Simulation summary

[PET-OMAD-S (machine-learned potential)] Pb₂SSe in R3̄m, no. 166: energy relative to the P4/mmm order = -8.161 meV/atom